{"formula": "Ta5W4Cu", "sg": "P4/mmm, No. 123", "xc": "EAM (force field)", "lowest optical phonon at the zone centre (negative if imaginary) [cm⁻¹]": 48.10}
{"formula": "NaAg2TlSe2", "sg": "P-3m1, No. 164", "xc": "PBEsol", "lowest optical phonon at the zone centre (negative if imaginary) [cm⁻¹]": 38.76}
{"formula": "Sc4RhAu2Ag", "sg": "R-3m, No. 166", "xc": "PBEsol", "lowest optical phonon at the zone centre (negative if imaginary) [cm⁻¹]": 48.26}
{"formula": "CaMg2Cu4", "sg": "I4/mcm", "xc": "PBEsol", "lowest optical phonon at the zone centre (negative if imaginary) [cm⁻¹]": 71.69}